{"compound": "non-crystalline In–Ga–Zn oxide with [In]:[Ga]:[Zn] = 2:1:1", "system": "Ga atom (bonded to 5 O; 2.68 Å from the defect) at interstitial H (charge -1; as a hydroxyl; nearest metals Zn at 2.5 Å, Zn at 2.6 Å, Ga at 2.7 Å, In at 2.8 Å and Ga at 3.0 Å)", "method": "LAK on r2SCAN geometries", "remark": "such values missed their lab check; a learned potential made the glass; the structure isn't a minimum in HSE06; metals trap two of the electrons, and in HSE06 such forms are almost never as stable as charge +1; includes a lasting rearrangement of the glass", "gallium-71 quadrupolar coupling C_Q [MHz]": 17.5}
{"compound": "non-crystalline In–Ga–Zn oxide with [In]:[Ga]:[Zn] = 1:1:2", "system": "Ga atom (neighbours O at 1.80, 1.82 and 1.86 Å; H at 1.68 Å; nearest metal Zn at 2.88 Å; 1.68 Å from the defect) at an O vacancy holding one H (charge +1; as H on metal; the missing O was bonded to 1 In, 1 Ga and 2 Zn; nearest metals Zn at 1.9 Å, Ga at 1.9 Å, In at 2.2 Å, Zn at 2.4 Å and In at 3.4 Å)", "method": "LAK on r2SCAN geometries", "remark": "such values missed their lab check; a learned potential made the glass; the sign means little, as η is near 1", "gallium-71 quadrupolar coupling C_Q [MHz]": 16.0, "asymmetry parameter η of the electric field gradient tensor": 0.93}